Computed values

ZnAlSbTe in R3m by r2SCAN => net magnetization 0.00 μB/atom
Cu2ZnSnTeSe3 in Cm by r2SCAN => formation energy -0.41 eV atom⁻¹
HgMnCl4 in R-3m by r²SCAN+rVV10 => atomic volume 24.0 Å³/atom
dicalcium ruthenate in Pbca by r²SCAN+rVV10 (remark: the magnetic order is undecided) => net magnetization 0.29 μB/atom